Simulation summary

PBEsol+DMFT predicts that Ta2FeCo2 [Immm] has a largest lasting moment of a d shell in the paramagnet of 1.045 μB, a largest instantaneous moment of a d shell of 2.012 μB and a mass enhancement of the quasiparticles of 1.827.
PBEsol+DMFT gives Mg2HfZrRh2Ga2 [P-4m2, tetragonal] (P-4m2 ordering, 100% unlike pairs) a largest lasting moment of a d shell in the paramagnet of 0.076 μB, a largest instantaneous moment of a d shell of 1.178 μB and a mass enhancement of the quasiparticles of 1.051.
PBEsol+DMFT predicts that FeCoIn [P3m1, trigonal] has a largest lasting moment of a d shell in the paramagnet of 2.524 μB and a largest instantaneous moment of a d shell of 2.737 μB.
PBEsol+DMFT gives Fe3Sn [P63/mmc, hexagonal] (ε_biax = +1% in the (10-10) plane, all other strains zero) a largest lasting moment of a d shell in the paramagnet of 1.746 μB, a largest instantaneous moment of a d shell of 2.301 μB and a mass enhancement of the quasiparticles of 4.546.
PBEsol+DMFT gives half-Heusler TiPtGe [F-43m, cubic] a largest lasting moment of a d shell in the paramagnet of 0.000 μB and a largest instantaneous moment of a d shell of 1.574 μB.
PBEsol+DMFT predicts that Zr8V [I4/mmm] (-3% biaxial strain in the (001) plane) has a largest lasting moment of a d shell in the paramagnet of 1.646 μB, a largest instantaneous moment of a d shell of 2.420 μB and a mass enhancement of the quasiparticles of 1.442.
PBEsol+DMFT gives Mn3STe2 [P3m1] a largest lasting moment of a d shell in the paramagnet of 4.431 μB and a largest instantaneous moment of a d shell of 4.479 μB.
PBEsol+DMFT predicts that Fe3MnPtNi7 [Pmmm] has a largest lasting moment of a d shell in the paramagnet of 3.635 μB and a largest instantaneous moment of a d shell of 3.788 μB.
PBEsol+DMFT predicts that Ta2Co [I4/mcm] (-0.8% uniaxial strain along [001]) has a largest lasting moment of a d shell in the paramagnet of 0.089 μB, a largest instantaneous moment of a d shell of 1.435 μB and a mass enhancement of the quasiparticles of 1.076.
PBEsol+DMFT gives TiCo2As2 [P-3m1, trigonal] (ε = +1.5% along [1-100], all other strain components zero) a largest lasting moment of a d shell in the paramagnet of 0.186 μB, a largest instantaneous moment of a d shell of 1.619 μB and a mass enhancement of the quasiparticles of 1.350.
PBEsol+DMFT predicts that CoNi4Al5 [P3m1, trigonal] (at p = 2 GPa) has a largest lasting moment of a d shell in the paramagnet of 0.520 μB, a largest instantaneous moment of a d shell of 1.499 μB and a mass enhancement of the quasiparticles of 1.565.
PBEsol+DMFT predicts that Y2V2O7 [Fd-3m] (at 1.5 GPa) has a largest lasting moment of a d shell in the paramagnet of 0.979 μB and a largest instantaneous moment of a d shell of 1.520 μB.
PBEsol+DMFT gives HfZrCo2Cu2Zn2 [P-4m2] a largest lasting moment of a d shell in the paramagnet of 0.535 μB, a largest instantaneous moment of a d shell of 1.464 μB and a mass enhancement of the quasiparticles of 1.605.
PBEsol+DMFT predicts that La2FeO4 [I4/mmm, tetragonal] has a largest lasting moment of a d shell in the paramagnet of 3.596 μB and a largest instantaneous moment of a d shell of 3.664 μB.
PBEsol+DMFT predicts that FeB-type TiSi (shear strain of +1.5% between the [010] and [001] directions) has a largest lasting moment of a d shell in the paramagnet of 0.067 μB, a largest instantaneous moment of a d shell of 1.638 μB and a mass enhancement of the quasiparticles of 1.138.
PBEsol+DMFT predicts that LaNi7O12 [Im-3] has a largest lasting moment of a d shell in the paramagnet of 1.116 μB and a largest instantaneous moment of a d shell of 1.434 μB.